{"compound": "O adlayer on a monolayer Ni film atop Zn on Cu(111) under an imposed strain of +2%", "method": "PET-MAD (a learned potential)", "adsorption energy of atomic oxygen at 1/4 monolayer coverage [eV]": -3.72, "ΔE_ads(O, 1/4 → 1/2 ML) [eV]": -2.86, "adsorption energy of oxygen on increasing the coverage from 1/2 to 1 ML [eV]": -1.25, "vertical vibrational frequency of oxygen at a coverage of 1/4 monolayer [cm^-1]": 501}
{"compound": "interstitial B in an amorphous Pt0.50Si0.50 contact film on Si (site 1, coordinated to 2 Pt, sample 3)", "method": "a tunnelling model on r²SCAN (VASP, relaxed)", "common logarithm of the specific contact resistance ρc in Ω·cm²": -9.23}
{"compound": "Ga for Ge in plane 4 (site 4, with 2 Ge and 2 Si as neighbours) at a contact of amorphous Ti0.50(Si,Ge)0.50 on Si0.5Ge0.5, sample 1", "method": "a tunnelling model on HSE06+SOC", "common logarithm of the specific contact resistance ρc in Ω·cm²": -9.31}
{"compound": "In substituting for Si in plane 2 (site 4, 4 Si neighbors) at the a-Ti0.50Si0.50/Si interface, sample 24", "method": "a tunnelling model on r²SCAN (VASP, relaxed)", "common logarithm of the specific contact resistance ρc in Ω·cm²": -9.26}
{"compound": "sample 4 of the Si0.5Ge0.5/amorphous Ni0.50(Si,Ge)0.50 junction with Si replaced by In at site 4 of plane 2 (neighbour shell of 1 Ni, 2 Ge and 2 Si)", "method": "r²SCAN (VASP, relaxed, spin orbit: False)", "energy change on segregation from the bulk [eV]": -0.814, "ΦBn shift [eV]": 0.064, "volume change on adding the dopant [Å³]": 8.89}
{"compound": "Σ27(552) grain boundary in Mo with O in hole 1 and its roomy atom taken out and S for its tight atom", "method": "PET-MAD (a learned potential)", "segregation energy normalised per defect [eV]": -1.99, "GB excess volume [Å]": 1.10}
{"compound": "Σ3(112) grain boundary in Mo with C for its roomy atom and O for its tight atom", "method": "r²SCAN (our DFT code, on a learned potential's structure)", "GB resistance-area product (RA) [fΩ m²]": 2.183}
{"compound": "Mo Σ13(320) GB with two S interstitials (sites 1 and 2)", "method": "PET-MAD (a learned potential)", "segregation energy normalised per defect [eV]": -2.52, "GB excess volume [Å]": 0.691}
{"compound": "O diffusion along the Si³⁺-Si³⁺-O path at the Si(001)/SiO2 interface under -6.0% strain (model B, entry 1, Si-Si distance 2.26 Å, Si-O-Si angle 123°)", "method": "DFT-HSE06", "reaction energy of the hop [eV]": 6.41, "diffusion barrier [eV]": 6.99}
{"compound": "B_Si on the film side of the a-Ti0.50(Si,Ge)0.50/Si0.5Ge0.5 contact (wide sample 9, site 4, neighbors: 3 Ti + 1 Ge + 2 Si)", "method": "a tunnelling model on HSE06+SOC", "common logarithm of the specific contact resistance ρc in Ω·cm²": -9.02}
{"compound": "In for Ge in the film (site 1, with 2 Ti, 1 Ge and 2 Si as neighbours) at a contact of amorphous Ti0.50(Si,Ge)0.50 on Si0.5Ge0.5, sample 3", "method": "PET-MAD (a learned potential, unrelaxed)", "energy change on segregation from the bulk [eV]": 0.332}
{"compound": "Σ = 3 (110) cobalt twist boundary with its spacious atomic site and its compressed atomic site both left vacant", "method": "PET-MAD (a learned potential)", "segregation energy normalised per defect [eV]": -1.07, "γGB [J m-2]": 2.09, "GB excess volume [Å]": 0.370}
{"compound": "Σ9(221) copper bicrystal with a substitutional sulfur impurity at the small-volume boundary site", "method": "LDA (CP2K, on a learned potential's structure)", "GB resistance-area product (RA) [fΩ m²]": 0.6357}